Calculations on a L12 Ni3Si(100)/trigonal CdAs2O6(10-10) stack, lattice match 2 with r²SCAN+rVV10 yield a shortest distance across of 1.90 Å and an interface dipole of -2.03 eV.
With HSE06 with r²SCAN's spin-orbit shift, we obtain for an In2Se3-oct/GeH van der Waals heterostructure (remark: unreliable, as it has next to no gap) a calculated lower sheet's gap of 1.95 eV and a calculated upper sheet's gap of 1.50 eV.
Calculations on W(110) on La-ended La2SiO5(010) (X1 oxyorthosilicate structure) with r²SCAN+rVV10 with HSE06 band edges yield an electron barrier of 1.93 eV.
With r²SCAN+rVV10, we obtain for an orthorhombic VB(111)/tetragonal ZrSiS(001) stack a work of separation of 1.49 J/m², a shortest distance across of 1.90 Å and a contact potential of -0.106 eV.
Calculations on Al0.6875Ga0.3125P/Al0.3125Ga0.6875P on GaP(110) with HSE06 with spin–orbit coupling yield an electron barrier from the first layer into the second of 0.231 eV, a hole barrier from the first layer into the second of -0.215 eV, a calculated first layer's gap of 2.19 eV and a calculated second layer's gap of 2.21 eV.
Calculations on Mg3O7Sn2 [Cmc21, orthorhombic] with HSE06 yield a calculated band gap of 4.24 eV.
Calculations on a tetragonal KInTe2(110)/rhombohedral Tl2O(0001) junction with r²SCAN+rVV10 with HSE06 band edges yield a valence offset (film less substrate) of 0.807 eV and a conduction offset (film less substrate) of 1.45 eV.
With r²SCAN+rVV10, we obtain for an α-Al(100)/cubic TaC(100) stack a work of separation of 1.65 J/m², a shortest distance across of 2.30 Å and a contact potential of 0.700 eV.
Calculations on a monoclinic NdS2(100)/monoclinic NdSe2(100) junction with r²SCAN+rVV10 with HSE06 band edges (remark: 4f levels left out) yield a valence offset (film less substrate) of -0.888 eV and a conduction offset (film less substrate) of -0.315 eV.
With r²SCAN+rVV10 with HSE06 band edges, we obtain for a tetragonal Bi2O2Se(101)/tetragonal MgF2(110) junction a valence offset (film less substrate) of 5.08 eV and a conduction offset (film less substrate) of -3.61 eV.
Calculations on hexagonal Nb2AlC(0001)/rhombohedral Ge4As2Te7(0001) with r²SCAN+rVV10 with HSE06 band edges (remark: this method failed a lab check: a barrier's change between two metals on one substrate) yield a hole barrier of 0.00659 eV.
Calculations on Rh(001) on La2SiO5(−101) with r²SCAN+rVV10 yield a spacing of 1.61 Å.